HSE06 predicts that F occupying the oxygen site in a-InGaZnO4 (O site originally coordinated by Ga (1.84 Å), Zn (1.96 Å) and In (2.19 Å)) (remark: a learned potential made the glass; not checked against measurements; one site in one model) has a reaction energy of filling the O vacancy (negative if favourable) (from ½F2, charge 0 when empty and +1 when filled, Fermi level at the conduction band minimum) of -4.87 eV and a reaction energy of filling the O vacancy (negative if favourable) (from ½F2, charge +2 when empty and +1 when filled, Fermi level at the conduction band minimum) of -4.22 eV.